crystal  space group  functional  remark  result
SrSbO3  P21/c  r²SCAN  -  single-crystal elastic constant C46 5.0 GPa
VRh4Ir  Cmmm  r²SCAN  -  single-crystal elastic constant C44 198 GPa; single-crystal elastic constant C55 224 GPa; single-crystal elastic constant C66 201 GPa
Y4N2Te2Se  C2/m  r²SCAN  elastically unstable  single-crystal elastic constant C46 -15.8 GPa
Ir2Mg5La  Immm  r²SCAN  -  single-crystal elastic constant C11 106 GPa; single-crystal elastic constant C12 49.5 GPa; single-crystal elastic constant C13 45.3 GPa; single-crystal elastic constant C22 131 GPa; single-crystal elastic constant C23 32.1 GPa; single-crystal elastic constant C33 123 GPa